Simulation summary

Task: estimate the rev-vdW-DF2 result for *CH<sub>2</sub>CHCHCHO + *O → *CH<sub>2</sub>CHCHCO + *OH on Rh(111) (remark: not checked against measurements).
Answer: reaction energy (each species adsorbed separately) -0.03 eV

Q: What does rev-vdW-DF2//r²SCAN+rVV10 give for the reaction [C4H9N]H* + HfCp(NMe2)3 → [C4H9N]Hf(C5H5)(NMe2)2* + HNMe2 (HfCp(NMe2)3 = (cyclopentadienyl)tris(dimethylamido)hafnium) at a full inhibitor layer of butylamine (bound by BuNH2 → C4H10N* + ½ H2; 2.5 per nm²) on bare Ru(0001) (1.57 nm² cell) (remark: not checked against measurements; the separated products may be too high)?
A: The reaction energy (from the separated reactants to the separated products) is 0.40 eV.

Task: estimate the r²SCAN on r²SCAN+rVV10 geometries result for the reaction Si-O + H2O → Si-OH + H-O of one molecule with one Si-O bond in phosphorus-doped oxide (PSG) with 1 P per 8 Si (Si<sub>32</sub>P<sub>4</sub>O<sub>74</sub> cell) (one site chosen for a low-lying TS, d(Si–O) = 1.62 Å, ∠Si–O–Si = 132°, 4 O on the attacked Si, 2 Si on the leaving O) (remark: the same calculation in r2SCAN+rVV10 missed its lab check on reaction energies; the glass is a bond-switching model).
Answer: reaction energy (from the free gas and the empty glass, negative if favourable) -0.24 eV

Task: estimate the optB88-vdW//rev-vdW-DF2 result for the surface dissociation step H<sub>2</sub>O* + * → OH* + H* on Co/Si-terminated CoSi(100) (remark: not checked against measurements).
Answer: reaction energy (each species adsorbed separately) -0.42 eV

Task: estimate the rev-vdW-DF2//r²SCAN+rVV10 result for the reaction N-H* + Mo(MeCp)(CO)2(NO) → N-Mo(CO)2(NO)* + MeCpH (Mo(MeCp)(CO)2(NO) = dicarbonyl(methylcyclopentadienyl)(nitrosyl)molybdenum) on AlN(0001) with three NH<sub>2</sub> and one NH<sub>3</sub> per four surface Al atoms (supercell area of 1.00 nm²) (remark: not checked against measurements; the polar slab has an unscreened field).
Answer: reaction energy (from the separated reactants to the separated products) 0.34 eV and reaction energy (from the separated reactants to the separated products, with the surface annealed) 0.06 eV

Q: What does r²SCAN+rVV10//rev-vdW-DF2 give for the reaction HCOOH* → HCO* + OH* on Mo(110) (remark: not checked against measurements)?
A: The reaction energy (each species adsorbed separately) is -1.63 eV.

Task: estimate the r²SCAN+rVV10//rev-vdW-DF2 result for SiH<sub>2</sub>I<sub>2</sub>_ads → SiH<sub>2</sub>I_ads + I_ads on silicon-terminated tetragonal WSi<sub>2</sub>(112) (remark: not checked against measurements).
Answer: reaction energy (each species adsorbed separately) -1.54 eV

Task: estimate the optB88-vdW//rev-vdW-DF2 result for CH<sub>3</sub>CH(CH<sub>2</sub>)NCHCNCCH<sub>2</sub>* → CH<sub>3</sub>CH(CH<sub>2</sub>)NCHCNC* + CH<sub>2</sub>* on Ni-terminated δ-Ni<sub>2</sub>Si(100) (b < a < c) (remark: not checked against measurements).
Answer: reaction energy (each species adsorbed separately) 0.38 eV

Q: What does r²SCAN+rVV10//rev-vdW-DF2 give for the bond scission of adsorbed SiI<sub>3</sub>OCH(CH<sub>3</sub>)<sub>2</sub> that gives CH<sub>3</sub>CH(CH<sub>3</sub>)O* and SiI<sub>3</sub>* on Si-terminated C54-type TiSi<sub>2</sub>(111) (remark: not checked against measurements)?
A: The reaction energy (each species adsorbed separately) is -0.68 eV.

Task: estimate the rev-vdW-DF2 result for the Al-terminated γ-TiAl(110) surface reaction TiI4* + Al(CH3CH(CH2)CH3)2* → TiI3* + Al(CH3CH(CH2)CH3)2I* (remark: this method puts whole depositions too far uphill; an adsorbed state has a lower form, perhaps behind a barrier).
Answer: reaction energy (each species adsorbed separately) -1.41 eV

Q: What does RPBE//rev-vdW-DF2 give for CH<sub>3</sub>CH<sub>2</sub>CH<sub>2</sub>* dissociation to CH<sub>3</sub>CH<sub>2</sub>CH* and H* on NiSi(010) with mixed Ni/Si termination (indexed with b < a < c) (remark: not checked against measurements)?
A: The reaction energy (each species adsorbed separately) is 0.00 eV.

Q: What does HSE06-D3(BJ)//r²SCAN+rVV10 give for the reaction Ru(chd)(CO)3 → Ru(chd)(CO)2* + CO (Ru(chd)(CO)3 = tricarbonyl(1,3-cyclohexadiene)ruthenium) on SiOCH model surface of methylated a-SiO<sub>2</sub> (2.8 Si-CH<sub>3</sub>/nm², 1.4 OH/nm²) (supercell area of 1.45 nm²) (remark: not checked against measurements; one patch of a glass that a learned potential made; the slab may have a lower form)?
A: The reaction energy (from the separated reactants to the adsorbed products) is 0.54 eV, the reaction energy (from the separated reactants to the separated products) is 0.91 eV and the desorption energy of the gaseous product is 0.37 eV.

Task: estimate the rev-vdW-DF2//r²SCAN+rVV10 result for the etch step *CoBr + *Br → CoBr2(g) (the Co is an adatom, and takes Br from the terrace) on Co(0001) whose terrace holds 4.8 Br atoms per nm² (cell area 0.84 nm²) (remark: not checked against measurements; the open-shell product is less sure).
Answer: reaction energy (to the separated products) 3.07 eV and desorption energy of the gaseous product (from its lowest adsorbed form found) 3.35 eV

Q: What does HSE06-D3(BJ)//r²SCAN+rVV10 give for the reaction MeSO3H → O3SMe* + H* (by O-H scission; MeSO3H = methanesulfonic acid) on amorphous HfO<sub>2</sub> film surface with an areal OH density of 6.7/nm² (supercell area of 1.19 nm²) (remark: not checked against measurements; one patch of a glass that a learned potential made)?
A: The reaction energy (from the separated reactants to the adsorbed products) is -2.18 eV.

Task: estimate the r²SCAN+rVV10//rev-vdW-DF2 result for the reaction Al(acac)Cl2* → Al(acac)Cl* + Cl* on Al/Sc-terminated Al3Sc(111) (acac: acetylacetonate) (remark: this method puts whole depositions too far uphill).
Answer: reaction energy (each species adsorbed separately) 0.23 eV

Task: estimate the rev-vdW-DF2 result for BI<sub>3</sub>(a) → BI<sub>2</sub>(a) + I(a) on the Cu(111) facet (remark: not checked against measurements).
Answer: reaction energy (each species adsorbed separately) -0.39 eV